Simulation summary

Crystal	Space group	System	Functional	Remark	Result
CaPtN	P4_2/mmc	+4.5% biaxial (110) strain at constant perpendicular cell length	mTASK	-	density of states within about 0.2 eV of the Fermi energy 0.277 states/eV per atom
Ti2AlSiGe	Imm2	-	DFT (r2SCAN)	-	density of states within about 0.2 eV of the Fermi energy 0.491 states/eV per atom
ZrVAl2	P4/mmm	-	hybrid DFT (HSE06)	-	density of states within about 0.2 eV of the Fermi energy 0.487 states/eV per atom; G_Hill 70.96 GPa; Hill-averaged Young's modulus 179.7 GPa; C11 240.3 GPa; C12 56.04 GPa; C13 95.00 GPa
La2Pd2PAsO2	P4mm	-	optPBE-vdW	-	density of states within about 0.2 eV of the Fermi energy 0.414 states/eV per atom
Ta2Ru2CN	Pm	-	r²SCAN+SOC	-	density of states within about 0.2 eV of the Fermi energy 0.495 states/eV per atom
In5Ni	P4/mmm	-	TPSS	-	density of states within about 0.2 eV of the Fermi energy 0.542 states/eV per atom
ordered Hf0.5Ti0.5SeTe	P2/m	uniaxial strain ε = -1% along [010]	DFT (LDA)	-	density of states within about 0.2 eV of the Fermi energy 0.313 states/eV per atom; energy relative to the unstrained structure 0.716 meV atom⁻¹; σ_uniaxial (tensile > 0) -0.718 GPa
ordered Ga0.6Al0.4As0.2Sb0.8	R3m	uniaxial strain ε = -2.4% along [0001]	DFT (PBEsol)	-	density of states within about 0.2 eV of the Fermi energy 0.053 states/eV per atom; energy relative to the unstrained structure 4.820 meV atom⁻¹; σ_uniaxial (tensile > 0) -2.297 GPa
ScIrCu	Cmcm	-	hybrid DFT (HSE06)	-	density of states within about 0.2 eV of the Fermi energy 0.377 states/eV per atom; G_Hill 50.91 GPa; Hill-averaged Young's modulus 137.3 GPa; Poisson's ratio (Hill) 0.349; longitudinal sound speed in the polycrystalline material 4.597 km/s; transverse acoustic velocity vT in polycrystalline form 2.216 km/s
Mg3TiRh4	P4/mmm	-	DFT (PBEsol)	-	density of states within about 0.2 eV of the Fermi energy 0.385 states/eV per atom; G_Hill 73.96 GPa; Hill-averaged Young's modulus 190.3 GPa; C11 256.0 GPa; C12 95.66 GPa; C13 104.9 GPa
SrPtAuIn	R3m	-	r²SCAN-L	-	density of states within about 0.2 eV of the Fermi energy 0.443 states/eV per atom; mean Fermi velocity ⟨vF⟩ 7.320 10⁵ m/s
K3ZnF6	P-1	-	hybrid DFT (HSE06)	doubtful: a missing or small moment may come from starting with too little spin, or none	density of states within about 0.2 eV of the Fermi energy 0.554 states/eV per atom
TaTiSi	I4/mmm	-	hybrid DFT (HSE06)	-	density of states within about 0.2 eV of the Fermi energy 0.397 states/eV per atom
Ti3MoIr2	Cmmm	(001) in-plane biaxial strain of +1%	DFT (LDA)	-	density of states within about 0.2 eV of the Fermi energy 0.403 states/eV per atom; energy relative to the unstrained structure 3.008 meV atom⁻¹; mean in-plane stress σ∥ (positive = tensile) 3.597 GPa
BaInN	P4/nmm	-	optB86b-vdW	-	density of states within about 0.2 eV of the Fermi energy 0.279 states/eV per atom
NbZnI4	C2/m	in the NbCdI4 lattice	HISS	doubtful: the cells may be in different spin or electronic states, so their differences needn't come from the stated change	density of states within about 0.2 eV of the Fermi energy 0.358 states/eV per atom